Simulation summary

| Crystal | Case | Theory | z(13.99 fs) − z(0) for CuH [angstrom] | z(29.39 fs) − z(0) for CuH [angstrom] | z(44.79 fs) − z(0) for CuH [angstrom] | z(62.39 fs) − z(0) for CuH [angstrom] | z(82.19 fs) − z(0) for CuH [angstrom] | z(110.79 fs) − z(0) for CuH [angstrom] |
|---|---|---|---|---|---|---|---|---|
| initially clean Cu(111) surface with H at a coverage of 1.5 × 10¹⁴ cm⁻² | recoil ejection of CuH from the surface, recoil of 4.856 eV along the outward normal given to the entire CuH group with the ligands it shares with neighbours, 9 Cu–Cu and 2 H–Cu surface bonds, Cu 0.96 Å beneath the top atom, cell area 0.66 nm², 0 K, one trajectory | r²SCAN molecular dynamics | 0.520 | 1.07 | 1.56 | 2.05 | 2.51 | 3.03 |